Calculations on the reaction O-[C6H11]* + Ru(EtCp)2 → O-Ru(EtCp)* + [C6H11]EtCp* (Ru(EtCp)2 = bis(ethylcyclopentadienyl)ruthenium) at a full inhibitor layer of 3-hexyne (bound by hexyne + H* → C6H11*; 2.8 per nm²), less one molecule per cell, on wurtzite-type CoO(0001) surface with a bridging OH coverage of 5.7 nm⁻² (model of the native oxide of Co) (A = 1.40 nm² per cell) with r2SCAN+rVV10 (remark: an unconfirmed saddle) yield a reacting C-C distance at the transition state of 1.83 Å, a reacting Ru-O distance at the transition state of 3.16 Å, a reacting C-O distance at the transition state of 1.34 Å, a reacting Ru-C distance at the transition state (shortest of 5) of 2.15 Å and a reacting Ru-C distance at the transition state (longest of 5) of 2.35 Å.